gas-phase ligand-exchange reaction Si(CH2CH3)(CH3)3 + Zn(C2H5)2 → Si(CH2CH3)2(CH3)2 + Zn(C2H5)(CH3) by PW6B95-D3(BJ)//ωB97X-D3(BJ) (remark: not checked against measurements) => enthalpy of activation at 298 K (singlet pathway, from separated reactants) 194.9 kJ/mol
Ti(CH3)Cl3 + CH3OH → Ti(CH3O)(CH3)Cl2 + HCl (gas-phase protonolysis) by PW6B95-D3(BJ)//ωB97X-D3(BJ) (remark: the same calculation in ωB97M-V missed its lab check on activation energies) => enthalpy of activation at 298 K (singlet pathway, from separated reactants) 18.4 kJ/mol
Ti(CH3O)F3 + CH3OH → Ti(CH3O)2F2 + HF (gas-phase protonolysis) by PBE0-D3(BJ)//ωB97X-D3(BJ) (remark: the same calculation in ωB97M-V missed its lab check on activation energies; the saddle lies below the separated products) => enthalpy of activation at 298 K (singlet pathway, from separated reactants) 16.7 kJ/mol
the gas-phase oxidative addition Ir(EtCp)(CO) + CH3CH2I → Ir(C2H5)(EtCp)I(CO) by PBE0-D3(BJ)//ωB97X-D3(BJ) (remark: the same calculation in ωB97M-V missed its lab check on activation energies; strong spin-orbit coupling is left out; backside and radical paths weren't searched) => enthalpy of activation at 298 K (singlet pathway, from separated reactants) -43.0 kJ/mol